Simulation summary

GaAsO$_4$ (No. 82) / PET-OMAD-S (machine-learned potential) / elastic constant C44 22.80 GPa / Poisson's ratio (Hill average) 0.216 / longitudinal speed of sound in a polycrystal 3.625 km/s / transverse speed of sound in a polycrystal 2.181 km/s / elastic Debye temperature 282.8 K
TiRuCoGa (No. 216), at 8 GPa / BEEF-vdW / density of states within about 0.2 eV of the Fermi level 0.137 states/eV per atom